First-principles data

Formula; Space group; Case; Method; Remark; Adsorption energy per Cl atom (against ½ Cl2, negative if bound, without zero-point energy) [eV]
Cu; Fm-3m, #225; substrate-free layer, 1.07 nm thick, parallel to the (100) plane, 6 atomic planes, ordered array of 7.8 Cl adatoms per nm² on the upper surface; RPBE on rescaled r2SCAN geometries; not checked against measurements; -1.62
MoSi2; I4/mmm, #139; substrate-free layer, 1.13 nm thick, parallel to the (110) plane, 5 atomic planes, ordered array of 5.6 Cl adatoms per nm² on the upper surface; PBEsol on rescaled r2SCAN geometries; not checked against measurements; -2.00
Si2W; I4/mmm, #139; substrate-free layer, 1.14 nm thick, parallel to the (110) plane, 5 atomic planes, ordered array of 5.6 Cl adatoms per nm² on the upper surface; RPBE on rescaled r2SCAN geometries; not checked against measurements; -1.92